Simulation summary

TiTa2Ge3Si3 [C2], (001) surface, 6.7 Å film | PBEsol | near-Fermi-level density of states (DOS, window half-width ≈ 0.2 eV): 0.963 states/eV per atom
Ni$_{3}$VSe$_{4}$ [P$\bar{4}$3m], chromium replacing nickel, 1 out of 12 | PBEsol | lattice constant a: 5.327 Å | average nearest-neighbor distance at the 4-coordinate dopant site: 2.336 Å | per-atom volume change ΔV/V$_{0}$: 0.015 %
GaIrFeTi(110) slab [F$\bar{4}$3m], d$_{slab}$ = 6.3 Å | PBEsol | WF: 4.7 eV
TaCuRb$_{2}$Se$_{4}$(010) slab [Fddd], d$_{slab}$ = 17.3 Å | optB88-vdW | calculated lowest direct bandgap: 1.539 eV
NiBa$_{2}$N$_{2}$(001) slab [I4/mmm], d$_{slab}$ = 18.9 Å | r2SCAN | E$_{vac}$ − E$_{CBM}$: 0.8 eV
HfMnF$_{6}$(10$\bar{1}$0) slab [R$\bar{3}$], d$_{slab}$ = 6.7 Å | r2SCAN | E$_{vac}$ − E$_{CBM}$: 3.1 eV
TiNbMo2N4 [P-6m2], (11-20) surface, 4.3 Å film | PBEsol | WF: 3.8 eV
Co$_{2}$FeScSb$_{2}$(010) slab [Pmn2$_{1}$], d$_{slab}$ = 8.2 Å | BEEF-vdW | WF: 4.0 eV
AlZn$_{2}$Mg$_{2}$(100) slab [P4/mbm], d$_{slab}$ = 13.2 Å | N12 | surface energy: 1.2 J m⁻²
Ir$_{3}$Ru [P6$_{3}$/mmc] | r2SCAN | lattice constant a: 5.452 Å | c-axis length: 4.366 Å
Cr$_{3}$V [Cmcm] | PBEsol | calculated VBM–CBM gap: 0.0 eV
Bi5S8 [F-43m], neutral S vacancy (4-fold site), 26-atom cell, Bi-rich | SevenNet-l3i5 (machine-learned potential) | formation energy E$_{f}$: -0.3 eV
Y5Ir2 [C2/c], (001) surface, 7.1 Å film | HSE06 (remark: doubtful: it includes the strain energy of another functional's geometry) | surface energy: 1.2 J m⁻²
ordered Zr$_{0.5}$Ti$_{0.5}$Te$_{2}$ [P2/m], calcium replacing titanium, 1 out of 4 | MS-B86bl | near-Fermi-level density of states (DOS, window half-width ≈ 0.4 eV): 0.303 states/eV per atom
CuAsO$_{4}$(110) slab [I4$_{1}$md], d$_{slab}$ = 9.0 Å | PBEsol+U | E$_{vac}$ − E$_{VBM}$: 7.9 eV
Sn$_{4}$PbS$_{5}$ [I4], neutral tin antisite on the sulfur site (next to 1 Pb and 5 Sn), relative to the pure elements, supercell of 30 atoms | r2SCAN (remark: doubtful: the cells may differ in a second way, such as a distortion that only some of them made, so their differences needn't come from the stated change) | formation energy E$_{f}$: 1.9 eV
Ca$_{4}$PoTe$_{3}$ [Pm$\bar{3}$m] | r2SCAN | average electron effective mass: 0.36 mₑ
VTe$_{2}$ [P$\bar{3}$m1] | rVV10 | near-Fermi-level density of states (DOS, window half-width ≈ 0.4 eV): 0.876 states/eV per atom | degree of spin polarisation around E$_{F}$: 62.60 % | largest local spin magnetic moment μ$_{spin}$: 1.358 μB
CuAg$_{4}$ [R$\bar{3}$m] | HSE06 | near-Fermi-level density of states (DOS, window half-width ≈ 0.2 eV): 0.233 states/eV per atom
Cu3AsTe4 [I-42m], Bi substituting for As, 1 in 4 | r2SCAN | lattice constant a: 6.010 Å | c-axis length: 11.97 Å | average nearest-neighbor distance at the 4-coordinate dopant site: 2.927 Å | per-atom volume change ΔV/V$_{0}$: 1.987 %
GeSnC$_{3}$ [Imm2] | PET-MAD-S 1.6 (machine-learned potential) | average volume per atom: 12 Å3/atom
Mn2Ni3Cu [P4/mmm] | PBEsol | near-Fermi-level density of states (DOS, window half-width ≈ 0.4 eV): 0.713 states/eV per atom | degree of spin polarisation around E$_{F}$: 2.01 % | largest local spin magnetic moment μ$_{spin}$: 3.205 μB
ScRh6Ga5 [C2/m], neutral Rh vacancy (next to 6 Ga, 6 Rh and 2 Sc), 36-atom cell | r2SCAN | average outward breathing displacement of the defect's nearest neighbours: -0.045 Å | greatest distance moved by any host atom: 0.150 Å
LiPoO$_{2}$Br [P2$_{1}$/m] | PBEsol (remark: without LO-TO splitting) | highest optical phonon frequency at Γ: 707 1/cm
La2Sc2BiSb [I4mm], (100) surface, 6.8 Å film | r2SCAN | near-Fermi-level density of states (DOS, window half-width ≈ 0.2 eV): 1.411 states/eV per atom
SnFBr [P21/m], O substituting for F, 1 in 12 | HSE06 (remark: doubtful: it includes the strain energy of another functional's geometry) | substitution energy: 2.4 eV
GaAg$_{8}$ [I4/mmm], neutral vacant silver site (next to 10 Ag and 2 Ga), 27-atom simulation cell | r2SCAN | near-Fermi-level density of states (DOS, window half-width ≈ 0.4 eV): 0.282 states/eV per atom
Heusler AlNi$_{2}$Hf(110) slab, d$_{slab}$ = 6.4 Å | CHGNet 0.3.0 (machine-learned potential) | surface energy: 1.2 J m⁻²
Zn$_{3}$Pd [I4/mmm] | LDA (remark: doubtful: it includes the strain energy of another functional's geometry) | E$_{form}$: -0.4 eV/atom
alpha-SrSi$_{2}$, arsenic replacing silicon, 1 out of 16 | PET-OMat-S+D3(BJ) (machine-learned potential) | substitution energy: -0.1 eV
Ru$_{2}$BaGe$_{2}$(010) slab [Fddd], d$_{slab}$ = 7.9 Å | r2SCAN | WF: 3.8 eV
Mg2Zn4GeO8 [I4/mmm] | LDA | calculated VBM–CBM gap: 1.6 eV